We ran scalar-relativistic PBE0 on an isolated pair of neutral O and Co atoms (lowest electronic state found, head-on collision, by centre-of-mass energy) (remark: not checked against measurements) and found that its minimum internuclear distance at a collision energy of 1000 eV is 0.3793 Å and its minimum internuclear distance at a collision energy of 3000 eV is 0.2362 Å.

We ran scalar-relativistic r2SCAN on an isolated pair of neutral B and Hf atoms (lowest electronic state found, head-on collision, by centre-of-mass energy) (remark: not checked against measurements; lacks spin-orbit coupling, which matters here) and found that its minimum internuclear distance at a collision energy of 1 eV is 1.524 Å, its minimum internuclear distance at a collision energy of 3 eV is 1.433 Å, its minimum internuclear distance at a collision energy of 10 eV is 1.255 Å, its minimum internuclear distance at a collision energy of 30 eV is 1.047 Å, its minimum internuclear distance at a collision energy of 100 eV is 0.816 Å and its minimum internuclear distance at a collision energy of 300 eV is 0.608 Å.

We ran scalar-relativistic MP2 on the molybdenum–ruthenium neutral-atom pair in isolation (lowest electronic state found, head-on collision, by centre-of-mass energy) (remark: not checked against measurements) and found that its minimum internuclear distance at a collision energy of 300 eV is 0.903 Å, its minimum internuclear distance at a collision energy of 1000 eV is 0.679 Å and its minimum internuclear distance at a collision energy of 3000 eV is 0.4813 Å.

We ran scalar-relativistic PBE0 on a homonuclear pair of neutral mercury atoms in isolation (lowest electronic state found, head-on collision, by centre-of-mass energy) (remark: not checked against measurements) and found that its minimum internuclear distance at a collision energy of 1 eV is 2.436 Å, its minimum internuclear distance at a collision energy of 3 eV is 2.179 Å, its minimum internuclear distance at a collision energy of 10 eV is 1.892 Å, its minimum internuclear distance at a collision energy of 30 eV is 1.627 Å, its minimum internuclear distance at a collision energy of 100 eV is 1.329 Å and its minimum internuclear distance at a collision energy of 300 eV is 1.064 Å.

We ran scalar-relativistic ωB97M-V on the hydrogen–phosphorus neutral-atom pair in isolation (lowest electronic state found, head-on collision, by centre-of-mass energy) (remark: not checked against measurements) and found that its minimum internuclear distance at a collision energy of 1000 eV is 0.1138 Å and its minimum internuclear distance at a collision energy of 3000 eV is 0.0518 Å.

When an isolated pair of neutral Sc and Rh atoms (lowest electronic state found, head-on collision, by centre-of-mass energy) is calculated with scalar-relativistic LDA (remark: not checked against measurements), the minimum internuclear distance at a collision energy of 1 eV is 1.464 Å, the minimum internuclear distance at a collision energy of 3 eV is 1.431 Å, the minimum internuclear distance at a collision energy of 10 eV is 1.346 Å, the minimum internuclear distance at a collision energy of 30 eV is 1.207 Å, the minimum internuclear distance at a collision energy of 100 eV is 0.999 Å and the minimum internuclear distance at a collision energy of 300 eV is 0.797 Å.

When the carbon–arsenic neutral-atom pair in isolation (lowest electronic state found, head-on collision, by centre-of-mass energy) is calculated with scalar-relativistic PBE0 (remark: not checked against measurements), the minimum internuclear distance at a collision energy of 1 eV is 1.306 Å, the minimum internuclear distance at a collision energy of 3 eV is 1.263 Å, the minimum internuclear distance at a collision energy of 10 eV is 1.160 Å, the minimum internuclear distance at a collision energy of 30 eV is 1.003 Å, the minimum internuclear distance at a collision energy of 100 eV is 0.769 Å and the minimum internuclear distance at a collision energy of 300 eV is 0.556 Å.

When the magnesium–iridium neutral-atom pair in isolation (lowest electronic state found, head-on collision, by centre-of-mass energy) is calculated with scalar-relativistic CCSD(T) (remark: not checked against measurements; lacks spin-orbit coupling, which matters here; less sure, as one determinant describes the pair poorly), the minimum internuclear distance at a collision energy of 1 eV is 1.929 Å and the minimum internuclear distance at a collision energy of 3 eV is 1.748 Å.

When the nickel–xenon neutral-atom pair in isolation (lowest electronic state found, head-on collision, by centre-of-mass energy) is calculated with scalar-relativistic MP2 (remark: not checked against measurements; far from CCSD(T), as second order isn't enough), the minimum internuclear distance at a collision energy of 1 eV is 1.804 Å, the minimum internuclear distance at a collision energy of 3 eV is 1.718 Å and the minimum internuclear distance at a collision energy of 10 eV is 1.555 Å.

When an isolated pair of neutral H and As atoms (lowest electronic state found, head-on collision, by centre-of-mass energy) is calculated with scalar-relativistic ωB97M-V (remark: not checked against measurements), the minimum internuclear distance at a collision energy of 1 eV is 1.070 Å, the minimum internuclear distance at a collision energy of 3 eV is 1.003 Å, the minimum internuclear distance at a collision energy of 10 eV is 0.864 Å, the minimum internuclear distance at a collision energy of 30 eV is 0.680 Å, the minimum internuclear distance at a collision energy of 100 eV is 0.4542 Å and the minimum internuclear distance at a collision energy of 300 eV is 0.2918 Å.

When the fluorine–zinc neutral-atom pair in isolation (lowest electronic state found, head-on collision, by centre-of-mass energy) is calculated with scalar-relativistic LDA (remark: not checked against measurements), the minimum internuclear distance at a collision energy of 1000 eV is 0.4025 Å and the minimum internuclear distance at a collision energy of 3000 eV is 0.2604 Å.

We ran scalar-relativistic MP2 on the scandium–thallium neutral-atom pair in isolation (lowest electronic state found, head-on collision, by centre-of-mass energy) (remark: not checked against measurements; lacks spin-orbit coupling, which matters here; less sure, as one determinant describes the pair poorly) and found that its minimum internuclear distance at a collision energy of 3 eV is 2.052 Å.

When the argon–tungsten neutral-atom pair in isolation (lowest electronic state found, head-on collision, by centre-of-mass energy) is calculated with scalar-relativistic LDA (remark: not checked against measurements; lacks spin-orbit coupling, which matters here), the minimum internuclear distance at a collision energy of 1 eV is 2.141 Å, the minimum internuclear distance at a collision energy of 3 eV is 1.876 Å, the minimum internuclear distance at a collision energy of 10 eV is 1.615 Å, the minimum internuclear distance at a collision energy of 30 eV is 1.362 Å and the minimum internuclear distance at a collision energy of 100 eV is 1.074 Å.

When the silver–osmium neutral-atom pair in isolation (lowest electronic state found, head-on collision, by centre-of-mass energy) is calculated with scalar-relativistic MP2 (remark: not checked against measurements; lacks spin-orbit coupling, which matters here), the minimum internuclear distance at a collision energy of 1 eV is 2.062 Å, the minimum internuclear distance at a collision energy of 3 eV is 1.943 Å, the minimum internuclear distance at a collision energy of 10 eV is 1.730 Å, the minimum internuclear distance at a collision energy of 30 eV is 1.479 Å and the minimum internuclear distance at a collision energy of 100 eV is 1.208 Å.

We ran scalar-relativistic PBE0 on an isolated pair of neutral Sc and As atoms (lowest electronic state found, head-on collision, by centre-of-mass energy) (remark: not checked against measurements) and found that its minimum internuclear distance at a collision energy of 1 eV is 1.811 Å, its minimum internuclear distance at a collision energy of 3 eV is 1.721 Å, its minimum internuclear distance at a collision energy of 10 eV is 1.536 Å, its minimum internuclear distance at a collision energy of 30 eV is 1.300 Å, its minimum internuclear distance at a collision energy of 100 eV is 1.023 Å and its minimum internuclear distance at a collision energy of 300 eV is 0.769 Å.

When an isolated pair of neutral Ne and Lu atoms (lowest electronic state found, head-on collision, by centre-of-mass energy) is calculated with scalar-relativistic CCSD(T) (remark: not checked against measurements; less sure, as one determinant describes the pair poorly), the minimum internuclear distance at a collision energy of 100 eV is 0.934 Å.

We ran scalar-relativistic ωB97M-V on the arsenic–krypton neutral-atom pair in isolation (lowest electronic state found, head-on collision, by centre-of-mass energy) (remark: not checked against measurements) and found that its minimum internuclear distance at a collision energy of 1000 eV is 0.613 Å and its minimum internuclear distance at a collision energy of 3000 eV is 0.4272 Å.

When an isolated pair of neutral C and Rb atoms (lowest electronic state found, head-on collision, by centre-of-mass energy) is calculated with scalar-relativistic CCSD(T) (remark: not checked against measurements), the minimum internuclear distance at a collision energy of 1000 eV is 0.390 Å and the minimum internuclear distance at a collision energy of 3000 eV is 0.2417 Å.

We ran scalar-relativistic PBE0 on the krypton–rhenium neutral-atom pair in isolation (lowest electronic state found, head-on collision, by centre-of-mass energy) (remark: not checked against measurements; lacks spin-orbit coupling, which matters here) and found that its minimum internuclear distance at a collision energy of 1 eV is 2.506 Å, its minimum internuclear distance at a collision energy of 3 eV is 2.124 Å, its minimum internuclear distance at a collision energy of 10 eV is 1.772 Å, its minimum internuclear distance at a collision energy of 30 eV is 1.482 Å and its minimum internuclear distance at a collision energy of 100 eV is 1.186 Å.

When the nitrogen–chlorine neutral-atom pair in isolation (lowest electronic state found, head-on collision, by centre-of-mass energy) is calculated with scalar-relativistic ωB97M-V (remark: not checked against measurements), the minimum internuclear distance at a collision energy of 1 eV is 1.240 Å, the minimum internuclear distance at a collision energy of 3 eV is 1.187 Å, the minimum internuclear distance at a collision energy of 10 eV is 1.077 Å, the minimum internuclear distance at a collision energy of 30 eV is 0.930 Å, the minimum internuclear distance at a collision energy of 100 eV is 0.736 Å and the minimum internuclear distance at a collision energy of 300 eV is 0.520 Å.

We ran scalar-relativistic CCSD(T) on the neon–bismuth neutral-atom pair in isolation (lowest electronic state found, head-on collision, by centre-of-mass energy) (remark: not checked against measurements; lacks spin-orbit coupling, which matters here) and found that its minimum internuclear distance at a collision energy of 1 eV is 2.357 Å, its minimum internuclear distance at a collision energy of 3 eV is 1.990 Å, its minimum internuclear distance at a collision energy of 10 eV is 1.580 Å, its minimum internuclear distance at a collision energy of 30 eV is 1.301 Å and its minimum internuclear distance at a collision energy of 100 eV is 1.026 Å.

We ran scalar-relativistic r2SCAN on the krypton–tellurium neutral-atom pair in isolation (lowest electronic state found, head-on collision, by centre-of-mass energy) (remark: not checked against measurements) and found that its minimum internuclear distance at a collision energy of 1 eV is 2.670 Å, its minimum internuclear distance at a collision energy of 3 eV is 2.171 Å, its minimum internuclear distance at a collision energy of 10 eV is 1.838 Å, its minimum internuclear distance at a collision energy of 30 eV is 1.548 Å, its minimum internuclear distance at a collision energy of 100 eV is 1.223 Å and its minimum internuclear distance at a collision energy of 300 eV is 0.942 Å.

We ran scalar-relativistic LDA on the manganese–indium neutral-atom pair in isolation (lowest electronic state found, head-on collision, by centre-of-mass energy) (remark: not checked against measurements) and found that its minimum internuclear distance at a collision energy of 1000 eV is 0.608 Å and its minimum internuclear distance at a collision energy of 3000 eV is 0.4311 Å.

When the lutetium–osmium neutral-atom pair in isolation (lowest electronic state found, head-on collision, by centre-of-mass energy) is calculated with scalar-relativistic r2SCAN (remark: not checked against measurements), the minimum internuclear distance at a collision energy of 300 eV is 0.972 Å, the minimum internuclear distance at a collision energy of 1000 eV is 0.753 Å and the minimum internuclear distance at a collision energy of 3000 eV is 0.575 Å.